Calculated properties

the potassium copper oxide K$_3$Cu$_2$O$_4$ in Cmcm was studied in DFT-r2SCAN, where its avg. Bader vol. (K) equals 20.0 Å^3, its avg. Bader vol. (Cu) equals 13.0 Å^3 and its avg. Bader vol. (O) equals 15.5 Å^3.